DFT results

- kesterite Cu₂MgSnS₄, (123) surface plane: r2SCAN+rVV10 (remark: may be polar) γ_surf 0.73 J/m2
- ordered Cd₀.₅Zn₀.₅BAs₂ [#121], (112) surface plane: r2SCAN+rVV10 γ_surf 0.77 J/m2